Simulation summary

revPBE gives a (111)-oriented surface of L12 Fe₃Ni (4.1 Å film) (remark: doubtful: it includes the strain energy of another functional's geometry) a surface energy of 1.84 J/m². PET-OMat-S (machine-learned potential) gives Ti₂FeCo (P4/mmm, no. 123) a volume of 13.0 Å³ per atom. PBEsol predicts that a sheet of MoSe2 has a theoretical band gap of 1.59 eV. PBE gives CdMnSe₂ (R3m, no. 160) a bulk modulus of 47 GPa. SevenNet-0+D3(BJ) (machine-learned potential) predicts that a two-dimensional crystal of HfPt₂S₆ (P-31m, no. 162) (1 layer) has a cleavage energy of 0.57 J/m². PBE0@PBE gives tetragonal strontium hafnium oxide a theoretical band gap of 6.66 eV. In the lab, SrHfO3 (cubic perovskite, Pm-3m) shows a band gap of 6.1 eV. PBEsol gives a (11-20)-oriented surface of ThCd₂ (P6/mmm, no. 191) (15.1 Å film) a surface energy of 1.13 J/m². PBEsol predicts that a (0001) thin film of aluminium oxide (Al₂O₃) (about 9 Å thick, with Ga for the outermost Al) has a mean distance to the nearest neighbour of 1.820 Å, a height between the outermost atoms of 6.888 Å and a distance from a replaced site to the nearest atom of the rest of the film of 1.761 Å. PBEsol predicts that TiPdSi₂ (Pmn2₁, no. 31) has a formation energy of -0.60 eV per atom. HSEsol predicts that a two-dimensional crystal of GeSSe (P3m1, no. 156) (1 layer) has a theoretical smallest direct gap of 1.378 eV. PET-OMAD-S (machine-learned potential) predicts that cubic barium titanium oxide has a shear modulus (Hill average) of 110.2 GPa, a Young's modulus (Hill average) of 272.1 GPa, an elastic constant C11 of 295.9 GPa, an elastic constant C12 of 108.0 GPa, an elastic constant C44 of 122.6 GPa and a Poisson's ratio (Hill average) of 0.234. In experiments on it, the Young's modulus is 120 GPa (cubic, ceramic, above Tc), the C11 is 214 GPa (cubic), the C12 is 140 GPa (cubic) and the C44 is 108 GPa (cubic, single crystal, paraelectric phase). In experiments on BaTiO3 (P4mm), the shear modulus is 38 GPa (ceramic, 298 K, about 99% dense, ultrasonic) and the Poisson's ratio is 0.3 (ceramic, approximate value). SevenNet-l3i5 (machine-learned potential) predicts that TaNbAsP (Imm2) has a volume of 17.0 Å³ per atom. PET-OMAD-S (machine-learned potential) predicts that an In_Ga center in CuPt-ordered GaAlAs₂ (1 in 7) has a substitution energy of 0.29 eV. vdW-DF-cx gives a (100)-oriented surface of TaPO₅ (P4/nmm, no. 129) (9.7 Å film) an electron affinity of 5.00 eV. PBE predicts that HfTa₃Se₇O (Pmm2, no. 25) (remark: doubtful: it includes the strain energy of another functional's geometry) has a formation energy of -0.90 eV per atom. r2SCAN predicts that Zn substituting for Ga (site 1 of 3) in GaAlN2 (Cm) (1 in 9) has a lattice constant a of 11.54 Å, a lattice constant b of 3.140 Å, a lattice constant c of 7.483 Å, a mean distance from the doped site to its 4 nearest neighbours of 1.999 Å and a change in volume per atom of 0.300 %.